Simulation summary

- InGaZnO$_{4}$ in the amorphous state, Ga atom (bonded to 4 O; 3.95 Å from the defect) at an O vacancy holding one H (charge +1; as H on metal; the missing O was bonded to 1 Ga and 2 Zn; nearest metals Zn at 1.9 Å, Zn at 2.1 Å, Ga at 2.1 Å, Zn at 2.8 Å and In at 3.3 Å): HSE06 on r2SCAN geometries (remark: such values missed their lab check; a learned potential made the glass; includes a lasting rearrangement of the glass) quadrupole coupling C_Q of ⁷¹Ga -14.8 MHz
- Ga$_{2}$O$_{3}$ in the amorphous state, Ga atom (bonded to 5 O at 1.84 to 2.06 Å), pristine structure from quench run 1: LAK on r2SCAN geometries (remark: such values missed their lab check; a learned potential made the glass) quadrupole coupling C_Q of ⁷¹Ga 14.3 MHz
- amorphous In-Ga-Zn oxide (In:Ga:Zn = 1:2:1), Ga atom (bonded to 4 O; 3.34 Å from the defect) at interstitial H (charge -1; as a hydroxyl; nearest metals Ga at 2.4 Å, In at 2.5 Å, Ga at 3.0 Å, In at 3.3 Å and Ga at 3.3 Å): LAK on r2SCAN geometries (remark: such values missed their lab check; a learned potential made the glass; metals trap two of the electrons, and in HSE06 such forms are almost never as stable as charge +1; includes a lasting rearrangement of the glass) quadrupole coupling C_Q of ⁷¹Ga 14.7 MHz
- amorphous InGaZnO_x (In/Ga/Zn molar ratio 1/3/2), Ga atom (bonded to 5 O; to 4 O without the defect; 3.78 Å from the defect) at interstitial H (charge -1; as H on metal; nearest metals Zn at 1.7 Å, Zn at 1.7 Å, Zn at 2.4 Å, Zn at 3.1 Å and In at 3.1 Å): r2SCAN (remark: such values missed their lab check; a learned potential made the glass; usually not the lowest form at this charge) quadrupole coupling C_Q of ⁷¹Ga 9.6 MHz, field-gradient asymmetry η 0.89
- amorphous Ga-Zn mixed oxide with a molar Ga-to-Zn ratio of 5:1, Ga atom (bonded to 4 O; 2.98 Å from the defect) at interstitial H (charge -1; as H on metal; nearest metals Ga at 1.5 Å, Ga at 1.8 Å, Ga at 3.0 Å, Ga at 3.1 Å and Ga at 3.2 Å): r2SCAN (remark: such values missed their lab check; a learned potential made the glass; usually not the lowest form at this charge) quadrupole coupling C_Q of ⁷¹Ga 15.4 MHz, field-gradient asymmetry η 0.76